DFT results

hydroxylated α-cristobalite SiO2(101) (single silanols, 4.9 OH/nm²), surface O atom (bonded to Si, and to Ta of the adsorbate; level with the adsorbate-free surface's top heavy atom) beside reacted Ta(NMe2)5 (turned into C10H31N5Ta (with H from the slab, on O)), surface coverage 0.61 nm⁻² | r2SCAN on r2SCAN+rVV10 geometries (remark: other products may be lower) | atoms-in-molecules (AIM) charge on O in the ground state -1.47 e | Bader atomic charge q(O) in the core-hole final state, hole charge counted -0.85 e
amorphous InGaZnO4 of low density (5.24 g/cm³), O atom (neighbours Ga at 1.88 Å (which has 4 O), In at 2.10 Å (6 O), Zn at 2.22 Å (5 O), In at 2.36 Å (5 O); 2.82 Å from the defect) at an O vacancy (charge +2; the missing O was bonded to 1 In, 1 Ga and 2 Zn; nearest metals In at 2.3 Å, Zn at 2.4 Å, Zn at 2.5 Å, Ga at 2.8 Å and Zn at 3.4 Å) | r2SCAN meta-GGA (remark: such values missed their lab check; a learned potential made the glass) | electric quadrupole coupling constant C_Q of the O-17 nucleus 2.66 MHz | quadrupolar asymmetry 0.69